Computed values

compound; symmetry; functional; average ε∞; polarization-averaged long-wavelength refractive index
Ag4 Cl6 Li1 Na1; Cmmm, orthorhombic; DFT-PBEsol; 4.493; 2.120